{"formula": "lithium aluminium chloride", "sg": "I4₁/a", "xc": "r2SCAN+rVV10", "computed direct band gap [eV]": 6.20}